compound, system, functional, Sr-N distance (centre to ligand) [Å], intrinsic atomic orbital charge on the central Sr [e], Bader charge on the central Sr [e]
gaseous Sr(iPr-fmd)2, "iPr-fmd: N,N'-diisopropylformamidinato", PBE0-D3(BJ), 2.483, 1.77, 1.64
gaseous Sr(NEt2)2, -, PBE0-D3(BJ), 2.316, 1.82, 1.56
gaseous Sr(NMe2)2, -, PBE0-D3(BJ), 2.278, 1.88, 1.56